Simulation summary

a shorted capacitor of polar (Pca21) Hf0.5Zr0.5O2 (001) between Mo(110) electrodes, 8 cation planes thick, ordered alloy, bcc Mo strained to fit the film, abrupt single-domain model, polarization counted from cubic fluorite, polarized from bottom to top, with one added O atom between cation planes 2 and 3 from the bottom, one per 79 Å², neutral cell
functional: r²SCAN+rVV10
remark: not checked against measurements
shortest relaxed O–Zr distance from the added O: 2.13 angstrom
distance from the added O to the nearest O (after relaxation): 1.48 Å
shortest relaxed O–Hf distance from the added O: 2.11 angstrom